Relaxed structures from a DFT study of interstitial O near the interface of HfO2/SiO2 on Si0.5Ge0.5(001) strained to Si

They can include metastable forms and reference structures, such as a clean host or a free molecule. Learned potentials proposed many of the starting structures, and made any amorphous part.

A periodic cell (Ge40H4Hf33O131Si82, charge -2), relaxed in r2SCAN:
290
Lattice="10.8885 0 0 0 10.8885 0 1.0953 -0.3708 38.3968" pbc="T T T"
Si 9.442 9.265 0.146
Si 4.025 3.874 0.162
Si 4.037 9.42 0.225
Si 1.602 1.747 0.267
Si 7.195 6.972 0.346
Si 1.968 7.056 0.259
Si 7.479 1.794 0.431
Si 9.121 3.595 0.418
Si 0.195 8.116 1.43
Si 2.827 0.085 1.469
Si 5.639 2.745 1.513
Si 8.465 0.033 1.587
Si 8.314 5.403 1.635
Si 3.029 5.496 1.594
Ge 5.585 8.209 1.552
Ge 0.075 2.788 1.681
Si 4.246 1.385 2.883
Si 9.748 6.784 2.91
Ge 1.558 9.502 2.87
Ge 6.956 4.063 3.027
Ge 1.549 4.194 2.995
Ge 7.005 9.591 2.966
Ge 9.764 1.297 3.12
Ge 4.322 6.824 3.074
Si 5.584 0.068 4.337
Si 2.913 2.72 4.308
Si 8.403 8.162 4.301
Si 8.366 2.722 4.419
Si 11.01 5.479 4.398
Si 2.911 8.227 4.391
Ge 5.685 5.437 4.493
Ge 0.278 10.819 4.455
Ge 1.476 6.846 5.74
Ge 1.59 1.419 5.825
Ge 6.998 1.357 5.778
Ge 4.2 4.045 5.785
Si 9.72 4.074 5.809
Ge 7.113 6.866 5.824
Ge 9.666 9.524 5.803
Si 4.261 9.638 5.755
O 4.22 6.926 6.172
Si 3.183 5.804 7.013
Si 5.339 7.948 7.024
Si 8.327 0 7.213
Si 2.953 0.052 7.206
Ge 5.612 2.72 7.197
Si 11.086 2.769 7.231
Si 8.416 5.452 7.209
Ge 11.04 8.163 7.229
Ge 1.71 4.25 8.422
Ge 6.914 9.405 8.453
Si 9.704 1.364 8.558
Ge 6.991 4.122 8.61
Ge 1.586 9.544 8.607
Ge 4.276 1.38 8.674
Ge 9.702 6.799 8.69
Si 4.288 6.809 8.85
Ge 5.724 -0.026 9.993
Si 11.016 -0.013 9.964
Si 8.351 2.702 9.97
Si 2.934 2.861 9.961
Ge 11.154 5.407 10.01
Si 8.33 8.233 10.006
Si 5.64 5.421 10.114
Si 2.925 8.203 10.088
Ge 1.567 1.395 11.222
Ge 9.652 4.091 11.384
Ge 7.02 6.831 11.429
Si 9.681 9.542 11.44
Ge 4.318 9.568 11.444
Ge 7.03 1.382 11.485
Si 4.296 4.085 11.49
Ge 1.555 6.85 11.468
Si 2.937 0.13 12.668
Ge 11.049 2.648 12.693
Si 2.974 5.512 12.835
Si 8.352 5.483 12.831
Si 11.04 8.202 12.832
Si 8.343 -0.039 12.913
Si 5.633 2.728 12.9
Ge 5.67 8.179 12.925
Ge 1.551 4.069 14.027
Ge 1.629 9.623 14.048
Si 4.261 1.321 14.201
Si 9.712 6.829 14.214
Ge 9.755 1.298 14.261
Ge 6.99 4.134 14.303
Ge 4.211 6.874 14.391
Ge 7.037 9.532 14.486
Si 2.642 2.513 15.385
Si 10.918 5.22 15.377
Si 0.556 0.204 15.524
Si 8.717 2.998 15.493
Si 3.274 8.786 15.538
Si 5.059 10.429 15.545
Si 5.86 5.771 15.651
Si 8.25 7.84 15.779
O 1.575 1.409 15.973
O 9.83 4.113 16.006
O 7.048 6.789 16.133
H 0.789 5.842 16.487
O 3.1 3.314 16.742
O 8.156 2.246 16.845
H 5.285 0.007 16.948
O 2.499 8.677 17.03
O 11.21 10.285 16.952
O 5.153 5.381 17.078
O 8.936 8.079 17.283
Si 1.298 9.37 17.878
Si 2.618 3.373 18.274
Si 7.883 2.722 18.352
O 6.487 3.539 18.357
O 1.093 3.965 18.413
O 10.05 5.909 18.359
Si 5.322 4.649 18.483
Si 9.809 7.505 18.518
O 11.244 8.249 18.581
O 2.707 1.894 18.91
O 9.253 3.46 18.864
O 3.833 4.209 18.993
Si 10.531 4.485 18.973
O 1.98 10.244 19.072
O 7.52 1.467 19.288
O 5.932 5.605 19.654
Si 2.092 0.761 19.857
O 9.026 7.747 19.967
O 0.594 1.293 20.236
O 6.704 10.065 20.325
Si 7.571 0.541 20.586
O 10.765 4.727 20.556
O 9.16 0.244 20.814
Si 6.405 5.19 21.143
O 2.957 0.595 21.217
Si 10.425 1.036 21.398
O 7.854 4.539 21.419
Si 9.224 7.99 21.554
Hf 6.03 8.791 21.639
O 5.312 4.15 21.785
O 6.406 6.657 21.864
O 10.387 8.953 21.941
O 7.097 1.218 21.971
O 3.282 5.76 22.001
Hf 9.748 4.467 22.147
O 4.176 8.234 22.226
O 10.06 2.417 22.25
O 9.353 6.58 22.415
O 7.883 8.565 22.393
O 2.868 3.149 22.512
Si 3.913 4.366 22.529
O 1.577 7.696 22.49
O 11.09 0.285 22.677
Si 3.041 7.186 22.706
O 5.43 10.271 22.906
Hf 3.168 1.036 23.12
O 11.317 4.816 23.481
Hf 0.721 9.237 23.462
O 2.616 9.955 23.625
Hf 7.613 6.633 23.666
Hf 6.605 0.852 23.857
O 4.928 1.957 23.911
O 1.617 1.815 24.079
O 3.866 4.602 24.187
O 6.497 5.006 24.152
Hf 10.462 1.541 24.295
O 8.435 1.979 24.339
O 8.886 4.868 24.291
O 3.374 7.207 24.382
O 5.91 7.615 24.382
Hf 1.87 3.829 24.508
Hf 4.471 9.193 24.454
O 11.491 7.83 24.997
Hf 10.457 6.035 25.065
O 8.76 7.457 25.12
O 10.657 10.598 25.066
O 6.251 10.15 25.219
Hf 7.53 3.607 25.341
Hf 5.069 5.924 25.316
O 3.747 0.337 25.389
O 11.025 3.075 25.593
O 1.408 5.482 25.8
O 6.606 1.672 25.873
Hf 4.57 2.197 26.05
O 2.746 3.01 26.233
O 5.616 4.01 26.261
Hf 2.187 7.318 26.343
O 3.745 8.774 26.36
O 6.73 6.271 26.652
O 3.789 6.023 26.837
O 9.82 5.998 26.939
O 8.627 9.771 26.855
Hf 6.842 -0.241 27.085
Hf 8.327 7.587 27.115
Hf 10.548 10.415 27.123
O 1.482 0.772 27.169
O 8.027 3.759 27.23
O 1.311 9.119 27.199
Hf 3.047 10.473 27.236
O 9.95 1.449 27.359
Hf 0.969 2.712 27.493
O 4.723 0.887 27.678
O 6.513 8.819 27.878
Hf 6.541 4.914 28.221
O 10.001 7.951 28.346
O 1.984 6.91 28.401
O 7.296 1.136 28.516
O 10.419 3.914 28.523
O 2.269 3.795 28.644
Hf 8.907 2.495 28.706
O 4.935 3.671 28.779
Hf 3.411 5.47 28.826
O 8.052 6.176 28.873
Hf 9.984 5.853 29.084
O 5.257 6.388 29.171
O 2.798 9.731 29.199
O 10.648 10.336 29.2
Hf 0.862 8.511 29.312
Hf 5.629 1.883 29.537
O 0.955 1.868 29.659
O 7.332 3.473 29.725
Hf 5.787 8.329 29.713
O 5.447 10.496 29.988
O 3.755 1.513 30.207
O 11.104 6.93 30.43
Hf 2.382 2.972 30.529
O 9.315 1.887 30.592
O 2.938 5.108 30.704
O 7.406 8.196 30.679
Hf 10.93 0.491 30.914
Hf 3.643 10.372 30.852
O 9.566 4.677 31.045
O 4.425 8.474 31.2
O 0.933 9.359 31.214
O 5.868 2.52 31.553
Hf 7.956 3.252 31.726
O 1.972 0.858 31.912
O 1.072 3.687 31.966
Si 10.596 4.505 32.273
Si 7.735 8.395 32.251
O 3.518 3.374 32.394
O 7.089 4.938 32.372
O 9.196 7.831 32.502
Hf 11.19 7.871 32.488
O 9.899 0.096 32.589
O 2.416 7.211 32.576
O 7.489 9.945 32.607
Si 4.854 2.601 32.839
Hf 2.535 5.182 32.797
O 7.816 1.693 32.914
O 11.257 5.812 32.94
O 3.228 9.835 33.007
O 6.519 7.59 33.064
Si 8.422 0.242 33.236
O 4.289 1.102 33.165
O 4.743 5.943 33.25
Si 2.77 0.475 33.308
Hf 4.074 7.949 33.293
O 9.759 3.587 33.353
Si 6.394 5.935 33.407
O 5.468 3.316 34.161
O 11.199 8.736 34.252
O 1.941 0.775 34.615
O 2.467 5.204 34.74
O 8.262 0.06 34.847
O 7.206 5.833 34.806
Si 9.993 3.43 35.036
O 3.432 7.61 35.127
O 11.528 2.879 35.327
O 8.79 2.499 35.528
O 9.654 4.916 35.548
O 9.271 7.464 35.526
O 3.502 2.541 35.593
Si 5.13 2.803 35.707
Si 10.761 8.147 35.697
O 6.208 1.564 35.818
Si 1.973 1.957 35.75
Si 8.504 6.058 35.786
Si 2.456 6.45 35.781
Si 7.819 1.232 35.879
O 11.831 6.975 36.004
O 5.46 3.814 36.929
O 10.83 9.219 36.928
O 1.882 1.264 37.196
O 2.87 5.881 37.23
O 7.884 5.972 37.269
O 8.183 0.761 37.356
H 5.745 9.581 37.369
H 10.693 3.568 37.456
O 4.019 7.927 38.167
O 3.928 2.399 38.334
O 9.383 7.755 38.385

A periodic cell (Ge40H4Hf33O131Si82, charge -2), relaxed in r2SCAN:
290
Lattice="10.8885 0 0 0 10.8885 0 1.0953 -0.3708 38.3968" pbc="T T T"
O 8.331 8.154 -0.001
Si 4.053 3.909 0.139
Si 9.488 9.294 0.126
Si 2.026 7.093 0.235
Si 4.087 9.464 0.23
Si 1.631 1.776 0.265
Si 7.249 6.991 0.35
Si 7.515 1.835 0.416
Si 9.162 3.633 0.42
Si 0.252 8.137 1.396
Si 2.869 0.129 1.479
Si 5.673 2.804 1.491
Ge 5.636 8.24 1.543
Si 8.518 0.075 1.553
Si 3.059 5.522 1.581
Ge 0.113 2.823 1.685
Si 8.374 5.436 1.662
Si 4.277 1.469 2.876
Si 9.861 6.8 2.905
Ge 1.561 9.549 2.855
Ge 7.066 9.634 2.923
Ge 6.976 4.103 3.027
Ge 1.592 4.225 2.999
Ge 9.785 1.335 3.113
Ge 4.354 6.858 3.053
Si 8.505 8.208 4.216
Si 5.637 0.133 4.261
Si 2.925 8.268 4.333
Si 2.952 2.792 4.35
Si 8.386 2.755 4.417
Ge 0.294 -0.03 4.459
Si 0.23 5.516 4.451
Ge 5.7 5.476 4.484
Si 4.29 9.702 5.631
Ge 7.221 6.9 5.692
Ge 1.613 1.441 5.829
Ge 7.005 1.381 5.772
Ge 4.223 4.148 5.85
Si 9.75 4.093 5.8
Ge 1.638 6.871 5.808
Ge 9.705 9.517 5.802
Si 5.617 8.203 6.828
O 4.501 7.037 6.983
Si 8.274 -0.064 7.191
Si 2.98 0.039 7.182
Ge 5.628 2.743 7.207
Si 11.011 2.696 7.226
Si 8.429 5.477 7.18
Si 3.282 5.858 7.213
Ge 11.091 8.166 7.235
Ge 1.633 4.194 8.402
Si 9.64 1.291 8.563
Ge 7.035 4.132 8.594
Ge 6.873 9.392 8.55
Ge 1.609 9.56 8.614
Ge 4.261 1.391 8.659
Ge 9.717 6.797 8.676
Si 3.604 6.104 9.479
Ge 5.654 -0.017 10.029
Si 11.001 -0.031 9.97
Si 8.343 2.682 9.971
Si 2.91 2.863 9.951
Ge 11.138 5.394 10.023
Si 8.32 8.177 10.023
Si 5.673 5.37 10.108
Si 2.893 8.192 10.1
Ge 1.552 1.386 11.223
Ge 9.633 4.074 11.393
Ge 6.989 6.798 11.445
Si 9.639 9.539 11.447
Ge 7.001 1.382 11.498
Si 4.289 4.072 11.472
Ge 1.485 6.886 11.498
Ge 4.28 9.532 11.469
Si 2.899 0.105 12.68
Ge 11.038 2.637 12.704
Si 8.316 5.448 12.845
Si 2.946 5.506 12.783
Si 8.304 -0.049 12.913
Si 5.581 2.689 12.926
Ge 5.639 8.147 12.942
Si 10.942 8.199 12.879
Ge 1.546 4.072 14.02
Ge 1.58 9.607 14.055
Si 4.229 1.279 14.226
Si 9.651 6.801 14.242
Ge 9.728 1.28 14.254
Ge 6.956 4.102 14.316
Ge 4.155 6.829 14.389
Ge 7.006 9.512 14.491
Si 2.615 2.503 15.387
Si 10.899 5.201 15.376
Si 0.526 0.198 15.532
Si 8.697 2.979 15.495
Si 3.227 8.751 15.531
Si 5.015 10.387 15.556
Si 5.814 5.747 15.654
Si 8.2 7.811 15.796
O 1.521 1.424 15.973
O 9.823 4.082 16.002
O 6.973 6.792 16.149
H 0.768 5.824 16.487
O 3.078 3.301 16.742
O 8.144 2.222 16.845
H 5.249 -0.051 16.962
O 2.458 8.647 17.024
O 11.186 10.28 16.96
O 5.11 5.35 17.08
O 8.893 8.055 17.292
Si 1.269 9.352 17.881
Si 2.601 3.35 18.276
O 6.476 3.526 18.346
Si 7.868 2.703 18.35
O 1.077 3.946 18.416
O 10.028 5.889 18.353
Si 5.302 4.625 18.486
Si 9.779 7.482 18.521
O 11.209 8.234 18.578
O 2.69 1.864 18.895
O 9.24 3.44 18.863
O 3.817 4.176 19.002
Si 10.515 4.468 18.973
O 1.963 10.218 19.074
O 7.499 1.45 19.284
O 5.915 5.585 19.651
Si 2.081 0.738 19.856
O 9.003 7.722 19.971
O 0.586 1.277 20.233
O 6.696 10.046 20.318
Si 7.562 0.522 20.58
O 10.75 4.718 20.553
O 9.153 0.229 20.798
Si 6.397 5.176 21.141
O 2.949 0.581 21.213
Si 10.413 1.022 21.393
O 7.846 4.526 21.412
Si 9.214 7.975 21.555
Hf 6.023 8.776 21.637
O 5.307 4.136 21.785
O 6.4 6.643 21.86
O 10.383 8.937 21.929
O 7.097 1.201 21.966
O 3.276 5.745 22.003
Hf 9.737 4.453 22.148
O 10.049 2.404 22.242
O 4.166 8.22 22.216
O 9.346 6.567 22.418
O 7.876 8.552 22.394
O 2.862 3.137 22.508
Si 3.909 4.351 22.53
O 1.569 7.682 22.487
O 11.072 0.27 22.673
Si 3.034 7.174 22.703
O 5.429 10.255 22.9
Hf 3.166 1.026 23.119
O 11.308 4.803 23.476
Hf 0.713 9.226 23.455
O 2.607 9.944 23.617
Hf 7.604 6.624 23.666
Hf 6.607 0.838 23.853
O 4.933 1.948 23.896
O 1.607 1.803 24.073
O 3.862 4.585 24.189
O 6.487 4.996 24.151
Hf 10.455 1.531 24.291
O 8.429 1.973 24.334
O 8.877 4.859 24.29
O 3.368 7.196 24.378
O 5.901 7.606 24.375
Hf 1.862 3.817 24.503
Hf 4.462 9.187 24.451
O 11.484 7.824 24.992
Hf 10.452 6.027 25.057
O 8.754 7.453 25.114
O 10.655 10.59 25.065
O 6.238 10.14 25.22
Hf 7.52 3.597 25.337
Hf 5.061 5.917 25.314
O 3.738 0.331 25.376
O 11.017 3.067 25.589
O 1.401 5.476 25.792
O 6.599 1.667 25.868
Hf 4.556 2.195 26.025
O 2.731 3.008 26.236
O 5.609 4.008 26.269
Hf 2.177 7.313 26.339
O 3.738 8.765 26.357
O 6.724 6.271 26.646
O 3.781 6.02 26.836
O 8.618 9.775 26.849
O 9.818 5.998 26.934
Hf 6.822 -0.241 27.082
Hf 8.321 7.592 27.106
Hf 10.539 10.411 27.119
O 1.476 0.77 27.174
O 8.022 3.758 27.226
O 1.304 9.118 27.194
Hf 3.046 10.473 27.223
O 9.948 1.447 27.358
Hf 0.966 2.71 27.486
O 4.725 0.892 27.671
O 6.522 8.808 27.877
Hf 6.537 4.917 28.215
O 9.999 7.957 28.336
O 1.971 6.905 28.397
O 7.294 1.137 28.513
O 10.415 3.915 28.52
O 2.262 3.799 28.645
Hf 8.903 2.496 28.697
O 4.924 3.692 28.8
Hf 3.411 5.472 28.823
O 8.05 6.177 28.868
Hf 9.983 5.857 29.069
O 5.255 6.395 29.169
O 2.793 9.725 29.191
O 10.644 10.337 29.202
Hf 0.861 8.515 29.302
Hf 5.624 1.888 29.516
O 0.956 1.869 29.665
O 7.329 3.477 29.719
Hf 5.797 8.33 29.708
O 5.443 10.49 29.975
O 3.756 1.51 30.205
O 11.094 6.939 30.429
Hf 2.388 2.974 30.522
O 9.311 1.889 30.589
O 2.934 5.118 30.705
O 7.414 8.204 30.684
Hf 3.639 10.368 30.838
Hf 10.93 0.495 30.909
O 9.568 4.676 31.044
O 4.43 8.474 31.198
O 0.944 9.364 31.209
O 5.875 2.52 31.546
Hf 7.957 3.254 31.714
O 1.977 0.861 31.916
O 1.08 3.688 31.965
Si 10.603 4.507 32.266
Si 7.743 8.406 32.253
O 3.526 3.381 32.389
O 7.107 4.942 32.386
O 9.204 7.845 32.514
Hf 11.198 7.872 32.47
O 9.906 0.104 32.594
O 2.425 7.213 32.571
O 7.494 9.955 32.615
Si 4.862 2.606 32.829
Hf 2.539 5.185 32.788
O 7.823 1.706 32.923
O 11.265 5.813 32.934
O 3.242 9.841 33.004
O 6.531 7.597 33.069
Si 8.43 0.253 33.236
O 4.297 1.114 33.178
Si 2.781 0.479 33.306
O 4.759 5.948 33.256
Hf 4.087 7.953 33.275
O 9.776 3.588 33.354
Si 6.409 5.943 33.413
O 5.478 3.326 34.151
O 11.227 8.732 34.243
O 1.96 0.779 34.622
O 2.478 5.215 34.739
O 7.223 5.848 34.82
O 8.273 0.075 34.852
Si 10.01 3.44 35.027
O 3.446 7.632 35.118
O 11.54 2.884 35.337
O 8.805 2.519 35.536
O 9.679 4.927 35.544
O 9.295 7.477 35.537
O 3.515 2.558 35.599
Si 1.989 1.966 35.747
Si 5.141 2.822 35.693
Si 10.789 8.154 35.686
O 6.22 1.586 35.823
Si 8.53 6.068 35.785
Si 2.48 6.467 35.767
Si 7.831 1.253 35.873
O 11.855 6.985 36.023
O 5.473 3.845 36.909
O 10.861 9.239 36.911
O 1.905 1.282 37.203
O 2.924 5.912 37.217
O 7.935 5.976 37.284
O 8.193 0.792 37.357
H 5.799 9.645 37.386
H 10.736 3.642 37.469
O 4.082 7.965 38.16
O 3.961 2.423 38.336

A periodic cell (Ge40H4Hf33O131Si82, charge +1, net moment 1 μB), relaxed in r2SCAN:
290
Lattice="10.8885 0 0 0 10.8885 0 1.0953 -0.3708 38.3968" pbc="T T T"
O 2.819 2.787 0.014
Si 4.012 3.895 0.134
O 8.278 8.148 0.056
Si 9.432 9.291 0.111
Si 1.571 1.769 0.247
Si 1.944 7.075 0.216
Si 4.009 9.467 0.201
Si 7.174 6.988 0.312
Si 7.464 1.825 0.404
Si 9.101 3.636 0.413
Si 0.172 8.13 1.416
Si 2.809 0.126 1.474
Si 5.627 2.784 1.516
Ge 5.574 8.257 1.512
Si 8.455 0.063 1.56
Si 8.265 5.426 1.647
Si 3.001 5.516 1.564
Ge 0.049 2.818 1.668
Ge 1.507 9.55 2.848
Si 4.229 1.428 2.874
Si 9.705 6.815 2.886
Ge 6.986 9.627 2.926
Ge 1.529 4.225 2.959
Ge 4.29 6.872 3.006
Ge 9.725 1.342 3.096
Ge 6.906 4.109 3.05
Si 5.561 0.086 4.306
Si 2.902 2.781 4.299
Si 10.979 5.506 4.349
Si 8.349 8.184 4.285
Si 2.887 8.264 4.328
Ge 0.236 -0.025 4.446
Si 8.334 2.756 4.427
Ge 5.61 5.513 4.481
Ge 1.461 6.889 5.656
Si 4.242 9.628 5.711
Ge 1.595 1.445 5.787
Ge 6.946 1.386 5.765
Ge 4.173 4.134 5.796
Si 9.702 4.122 5.79
Ge 7.037 6.887 5.824
Ge 9.638 9.529 5.768
Si 2.769 5.558 7.079
Si 5.582 8.292 7.11
Si 8.332 0.04 7.187
Si 2.936 0.06 7.18
Ge 5.607 2.782 7.217
Si 11.057 2.758 7.197
Si 8.38 5.462 7.217
Ge 11.038 8.195 7.202
Si 4.038 7.033 8.351
Si 9.725 1.348 8.569
Ge 4.274 1.386 8.632
Ge 7.107 4.028 8.643
Ge 1.579 4.132 8.571
Ge 9.707 6.81 8.645
Ge 7.012 9.531 8.585
Ge 1.521 9.622 8.575
O 4.813 5.966 9.287
Si 11.003 -0.004 9.989
Si 8.419 2.634 10.019
Si 2.982 2.819 10.023
Si 2.878 8.264 9.951
Ge 5.69 0.03 10.051
Ge 11.096 5.44 10.07
Si 8.362 8.182 10.054
Si 5.842 5.191 10.255
Ge 1.59 1.357 11.249
Ge 9.677 4.05 11.436
Ge 1.64 6.838 11.413
Ge 4.327 9.494 11.398
Ge 7.073 1.348 11.533
Ge 7.079 6.769 11.488
Si 9.712 9.512 11.459
Si 4.37 3.976 11.589
Si 2.972 0.066 12.678
Ge 11.096 2.617 12.742
Si 3.03 5.483 12.824
Si 11.103 8.155 12.82
Si 8.369 -0.093 12.945
Si 8.398 5.437 12.917
Ge 5.69 8.142 12.926
Si 5.685 2.643 13.001
Ge 1.606 4.056 14.03
Ge 1.656 9.583 14.052
Si 4.286 1.237 14.243
Si 9.787 6.795 14.237
Ge 9.778 1.259 14.269
Ge 7.023 4.084 14.372
Ge 4.234 6.846 14.39
Ge 7.056 9.483 14.5
Si 2.673 2.484 15.406
Si 10.986 5.188 15.418
Si 0.575 0.162 15.538
Si 8.766 2.946 15.549
Si 3.282 8.741 15.566
Si 5.087 10.366 15.59
Si 5.872 5.743 15.682
Si 8.3 7.803 15.799
O 1.579 1.386 15.93
O 9.895 4.066 15.982
O 7.095 6.745 16.082
H 0.873 5.8 16.515
O 3.106 3.294 16.741
O 8.234 2.168 16.873
O 11.236 10.235 16.936
H 5.342 -0.059 16.983
O 2.503 8.629 17.026
O 5.128 5.423 17.085
O 8.967 8.055 17.275
Si 1.315 9.337 17.908
O 6.531 3.571 18.189
Si 2.633 3.347 18.296
O 10.073 5.882 18.316
Si 7.897 2.715 18.366
O 1.112 3.952 18.407
Si 5.35 4.638 18.478
Si 9.824 7.468 18.542
O 11.259 8.214 18.578
O 9.272 3.451 18.848
O 2.716 1.856 18.884
O 3.869 4.171 18.976
Si 10.551 4.474 18.996
O 2.008 10.229 19.056
O 7.44 1.518 19.319
O 5.977 5.564 19.64
Si 2.109 0.743 19.875
O 9.025 7.715 19.954
O 0.609 1.273 20.223
O 6.696 10.068 20.311
Si 7.56 0.541 20.592
O 10.776 4.743 20.558
O 9.163 0.268 20.734
O 2.978 0.579 21.216
Si 6.422 5.185 21.156
Si 10.418 1.035 21.379
O 7.867 4.526 21.405
Si 9.228 7.989 21.551
Hf 6.027 8.805 21.654
O 5.318 4.15 21.777
O 6.419 6.664 21.843
O 10.407 8.951 21.881
O 7.122 1.197 21.99
O 3.288 5.754 21.988
O 10.06 2.42 22.219
Hf 9.751 4.466 22.166
O 4.173 8.23 22.193
O 9.354 6.582 22.407
O 7.895 8.577 22.38
O 2.882 3.14 22.5
Si 3.919 4.363 22.527
O 1.577 7.691 22.471
O 11.055 0.276 22.663
Si 3.043 7.184 22.691
O 5.413 10.284 22.909
Hf 3.182 1.036 23.134
Hf 0.718 9.229 23.441
O 11.323 4.819 23.473
O 2.606 9.952 23.614
Hf 7.615 6.647 23.666
Hf 6.607 0.85 23.877
O 4.937 1.968 23.916
O 1.611 1.812 24.058
O 6.5 5.018 24.143
O 3.866 4.603 24.182
Hf 10.458 1.537 24.286
O 8.435 1.989 24.333
O 8.89 4.869 24.274
O 3.376 7.211 24.366
O 5.908 7.627 24.358
Hf 1.871 3.828 24.502
Hf 4.46 9.197 24.455
O 11.49 7.828 24.979
Hf 10.458 6.034 25.063
O 8.763 7.461 25.115
O 10.656 10.599 25.056
O 6.24 10.151 25.225
Hf 7.53 3.613 25.336
Hf 5.066 5.932 25.305
O 3.737 0.346 25.373
O 11.022 3.078 25.581
O 1.407 5.482 25.795
O 6.61 1.675 25.88
Hf 4.57 2.21 26.051
O 2.741 3.011 26.225
O 5.615 4.019 26.252
Hf 2.18 7.321 26.332
O 3.738 8.778 26.354
O 6.724 6.279 26.642
O 3.786 6.031 26.83
O 8.621 9.774 26.848
O 9.814 5.997 26.934
Hf 6.838 -0.243 27.089
Hf 8.32 7.593 27.109
Hf 10.54 10.423 27.11
O 1.472 0.78 27.169
O 8.02 3.763 27.228
O 1.3 9.123 27.187
Hf 3.038 10.481 27.221
O 9.942 1.457 27.351
Hf 0.957 2.719 27.478
O 4.71 0.892 27.674
O 6.516 8.813 27.879
Hf 6.53 4.921 28.21
O 9.995 7.95 28.341
O 1.964 6.906 28.392
O 7.286 1.135 28.521
O 10.41 3.916 28.526
O 2.26 3.794 28.641
Hf 8.896 2.499 28.695
O 4.923 3.668 28.766
Hf 3.398 5.474 28.81
O 8.044 6.177 28.869
Hf 9.975 5.858 29.07
O 5.244 6.388 29.17
O 2.787 9.725 29.181
O 10.638 10.339 29.195
Hf 0.854 8.518 29.294
Hf 5.615 1.885 29.521
O 0.941 1.87 29.667
O 7.315 3.473 29.721
Hf 5.783 8.328 29.706
O 5.424 10.483 29.975
O 3.747 1.511 30.219
O 11.086 6.945 30.438
Hf 2.372 2.972 30.518
O 9.294 1.888 30.595
O 2.923 5.12 30.7
O 7.401 8.211 30.684
Hf 3.621 10.366 30.831
Hf 10.914 0.496 30.902
O 9.55 4.675 31.053
O 4.415 8.471 31.204
O 0.94 9.37 31.205
O 5.866 2.511 31.557
Hf 7.943 3.25 31.706
O 1.962 0.868 31.92
O 1.069 3.698 31.968
Si 10.59 4.513 32.268
Si 7.723 8.414 32.252
O 3.512 3.387 32.391
O 7.085 4.936 32.382
Hf 11.175 7.875 32.448
O 9.182 7.852 32.529
O 9.894 0.098 32.596
O 2.403 7.222 32.578
O 7.471 9.961 32.627
Si 4.845 2.61 32.827
Hf 2.525 5.194 32.767
O 11.244 5.821 32.941
O 7.819 1.717 32.952
O 3.231 9.848 33.015
O 6.508 7.599 33.066
Si 8.419 0.254 33.232
O 4.277 1.131 33.218
Si 2.765 0.485 33.304
O 4.732 5.95 33.253
Hf 4.069 7.962 33.263
O 9.769 3.593 33.368
Si 6.382 5.946 33.392
O 5.451 3.337 34.16
O 11.213 8.731 34.247
O 1.937 0.789 34.623
O 2.443 5.206 34.737
O 7.193 5.846 34.809
O 8.268 0.074 34.86
Si 9.987 3.446 35.024
O 3.431 7.627 35.133
O 11.511 2.895 35.38
O 8.795 2.523 35.577
O 9.65 4.926 35.571
O 9.268 7.479 35.562
Si 1.961 1.973 35.736
O 3.492 2.559 35.652
Si 5.117 2.817 35.68
Si 2.451 6.466 35.742
Si 10.767 8.149 35.67
O 6.198 1.589 35.836
Si 8.497 6.068 35.757
Si 7.81 1.256 35.856
O 11.836 6.999 36.06
O 5.444 3.822 36.934
O 10.809 9.234 36.922
O 1.865 1.279 37.205
O 2.877 5.896 37.216
O 7.878 5.984 37.263
O 8.136 0.79 37.366
H 5.709 9.641 37.355
H 10.69 3.689 37.488
O 3.98 7.976 38.204
